Within r²SCAN+rVV10, the etch step *Al + *OH + HF(g) → *Al-F + H2O(g) (HF turning OH into H2O) on amorphous Al₂O₃ slab with an areal density of 7.2 OH per nm² (in-plane supercell area: 1.11 nm2) (remark: one patch of a glass that a learned potential made; other bonds change too; the surface is metastable, as it has a lower form) is found to have an equilibrium length of the newly formed Al-F bond in the optimized product structure of 1.71 Å.